Simulation summary

compound & system & theory & remark & transition level above valence band of 4H-SiC (+1/0) [eV] \\
\hline
H interstitial defect in the vicinity of the nitrided SiO$_{2}$/4H-SiC{0001} polar-face interface & SiO$_{2}$/Si-face 4H-SiC(0001) after nitridation, within the amorphous SiO$_{2}$ layer 3.5 Å from interface 1, q = +1: bound to 1 C, q = -1: bound to 1 Si & TASK & one site in one model; one charge is only metastable; its depth differs with its charge; the same calculation in HSE06 missed its lab check & 4.02 \\